At the ωB97M-V//ωB97X-D3(BJ) level, gaseous Sn(NMe2)3 (name: tris(dimethylamido)tin) shows a N 2p share of the extra electron's orbital in the relaxed anion of 44 %, a Sn 5p share of the extra electron's orbital in the relaxed anion of 25 %, a Sn 5s share of the extra electron's orbital in the relaxed anion of 15 %, a H 1s share of the extra electron's orbital in the relaxed anion of 10 % and a root-mean-square radius of the extra electron's orbital in the relaxed anion of 2.2 Å.